Compound, Symmetry, Case, Theory, Remark, Result
zircon-type hafnium orthosilicate, -, "F–F complex (FO–FO), charge +1, spin 1/2, about C2 symmetry, nucleus: O with 1 Si at 1.63 Å and 2 Hf at 2.19 to 2.24 Å, 1.63 Å from the atom with the most spin, mean of 2 alike", HSE06, "this charge is never the stable one; the sign means little, as η is near 1", ¹⁷O quadrupole coupling constant -3.36 MHz; EFG asymmetry parameter η 0.98
corundum (aluminum oxide), -, "La–vacancy complex (LaAl–VO), charge -1, spin 1/2, about C1 symmetry, nucleus: O with 4 Al at 1.85 to 1.97 Å, 3.62 Å from the atom with the most spin", r²SCAN on HSE06 geometries, -, ¹⁷O quadrupole coupling constant 1.90 MHz; net spin within the atom's Voronoi cell 0.035 electrons
monoclinic hafnia, No. 14, "La–Cu complex (La_Hf–Cu_i), charge -1, spin 1/2, about C1 symmetry, nucleus: O with 4 Hf at 2.10 to 2.26 Å, 2.88 Å from the atom with the most spin", r²SCAN on HSE06 geometries, this charge is never the stable one, ¹⁷O quadrupole coupling constant -0.69 MHz; net spin within the atom's Voronoi cell 0.064 electrons
bixbyite In2O3, Ia-3, "Mo on In's site next to a vacancy of In, charge +1, spin 1/2, on the In site with 6 O at a mean 2.18 Å and the In site with 6 O at a mean 2.19 Å, about C1 symmetry, nucleus: O with 4 In at 2.16 to 2.22 Å, 2.66 Å from the atom with the most spin", PBEsol on HSE06 geometries, "this charge is never the stable one; the sign means little, as η is near 1", ¹⁷O quadrupole coupling constant -1.42 MHz
MgO, Fm-3m, "Li on Mg's site next to N on O's site, charge +3, spin 1/2, about Cs symmetry, nucleus: O with 1 N at 1.36 Å and 4 Mg at 2.13 to 2.41 Å, 1.36 Å from the atom with the most spin, mean of 2 alike", r²SCAN on HSE06 geometries, -, ¹⁷O quadrupole coupling constant -12.5 MHz; net spin within the atom's Voronoi cell 0.159 electrons
baddeleyite (zirconium dioxide), -, "F–N complex (FO–NO), charge +1, spin 1/2, on the O site with 3 Zr at a mean 2.09 Å and the O site with 3 Zr at a mean 2.09 Å, about C1 symmetry, nucleus: O with 3 Zr at 2.04 to 2.18 Å, 2.73 Å from the atom with the most spin", DD-PBE0 on HSE06 geometries, "this charge is never the stable one; the sign means little, as η is near 1", ¹⁷O quadrupole coupling constant -0.77 MHz
α-quartz silicon dioxide, No. 154, "Mg–Li complex (Mg_Si–Li_i), charge 0, spin 1/2, about C1 symmetry, nucleus: O with 1 Si at 1.67 Å and 1 Mg at 1.99 Å, with the most spin", r²SCAN on HSE06 geometries, -, ¹⁷O quadrupole coupling constant -12.7 MHz; net spin within the atom's Voronoi cell 0.764 electrons
β-gallium(III) oxide, No. 12, "Hg replacing Ga (HgGa), charge 0, spin 1/2, on the Ga site with 6 O at a mean 2.00 Å, about C1 symmetry, nucleus: O with 2 Ga at 1.84 to 1.95 Å and 1 Hg at 2.14 Å, 2.14 Å from the atom with the most spin", r²SCAN on HSE06 geometries, -, ¹⁷O quadrupole coupling constant 6.47 MHz; net spin within the atom's Voronoi cell 0.213 electrons
ordered Hf0.5Zr0.5O2, No. 7, "Ga–Sc complex (GaHf–ScHf), polar orthorhombic phase, Hf and Zr in alternate (001) planes, charge -1, spin 1/2, about C1 symmetry, nucleus: O with 1 Sc at 2.05 Å, 1 Zr at 2.11 Å and 1 Hf at 2.17 Å, 2.69 Å from the atom with the most spin", r²SCAN on HSE06 geometries, this charge is never the stable one, ¹⁷O quadrupole coupling constant 1.56 MHz; net spin within the atom's Voronoi cell 0.083 electrons
cubic yttria, -, "Ca–F complex (CaY–FO), charge -1, spin 1/2, on the Y site with 6 O at a mean 2.28 Å, about C1 symmetry, nucleus: O with 4 Y at 2.21 to 2.30 Å, 4.55 Å from the atom with the most spin", r²SCAN on HSE06 geometries, "the sign means little, as η is near 1", ¹⁷O quadrupole coupling constant -1.13 MHz